Computed values

Task: estimate the DFT-r2SCAN result for the (11-20) ZrCrAlC surface (space group P-6m2) (7.7 Å thin film).
Answer: magnetic moment per atom 0.4 μB per atom

Q: What does DFT (LDA) give for a neutral native cadmium interstitial in ordered CdS0.875Se0.125 (space group R3m) (48-atom cell, μi = μi(pure element)) (remark: doubtful: it includes the strain energy of another functional's geometry)?
A: The energy of formation is 1.9 eV.

Task: estimate the DFT-HSE06 result for the (001) surface of Cu2HfS2Se (space group C2/m) (19.9 Å film).
Answer: calculated smallest valence-to-conduction band gap at the same k-point 1.561 eV

Task: estimate the DFT-r2SCAN result for the (001) FeSi-type PtAl surface (7.3 Å thin film).
Answer: ⟨dNN⟩ 2.525 Å, slab thickness between the outermost nuclei 5.539 Å and minimum interatomic distance 2.490 Å

Task: estimate the DFT-r2SCAN result for Ag substituting for Ir in D019 WIr3 (space group P63/mmc) (1 in 18).
Answer: a-axis lattice constant 5.519 Å, lattice constant c 4.413 Å, ⟨d⟩ from the doped site to its 12 NNs 2.770 Å and volume change per atom 0.698 %

Task: estimate the SevenNet-l3i5 (machine-learned potential) result for the (110) surface plane of dimanganese arsenide (Mn2As) (space group F-43m) (3.9 Å thin film).
Answer: surface energy 1.8 J/m2

Task: estimate the DFT-HSE06 result for the (11-20) ordered Ga0.4Al0.6P surface (space group R3m) (5.8 Å thin film).
Answer: calculated smallest valence-to-conduction band gap at the same k-point 1.192 eV

Task: estimate the DFT-r2SCAN result for a neutral hafnium antisite on the zirconium site (site 2 of 2) in ScHfZr6 (space group P-6m2) (24-site supercell).
Answer: near-Fermi-level density of states (DOS, window half-width ≈ 0.4 eV) 0.847 states/eV per atom

Task: estimate the DFT-PBEsol result for the (100) RuIn3 surface (space group P42/mnm) (7.0 Å thin film).
Answer: surface energy 1.5 J/m2

Q: What does r2SCAN-L give for a phosphorus-for-carbon substitution (site 1 of 3) in TiHfCN (space group P4mm) (1 out of 12)?
A: The near-Fermi-level density of states (DOS, window half-width ≈ 0.4 eV) is 0.320 states/eV per atom.

Q: What does r2SCAN+SOC give for a zinc-for-magnesium substitution in Mg2HfPd9 (space group P4/mmm) (1 out of 4)?
A: The near-Fermi-level density of states (DOS, window half-width ≈ 0.4 eV) is 0.737 states/eV per atom.

Q: What does DFT-HSE06 give for CaY2HfP4 (space group P2/m)?
A: The near-Fermi-level density of states (DOS, window half-width ≈ 0.4 eV) is 0.091 states/eV per atom.

Task: estimate the GAM result for a sheet of GaAlSe3.
Answer: IP 6.1 eV

Q: What does DFT-PBEsol give for the (110) Ta2MoPd surface (space group P4/mmm) (6.9 Å thin film)?
A: The surface energy is 2.5 J/m2.

Task: estimate the DFT-HSE06 result for a neutral Sr vacancy in Ba3Sr (space group Cmcm) (32-atom cell, Sr-rich) (remark: doubtful: it includes the strain energy of another functional's geometry).
Answer: energy of formation 1.0 eV

Q: What does DFT-PBEsol give for YHOS (space group P21/m)?
A: The calculated electronic band gap is 2.5 eV.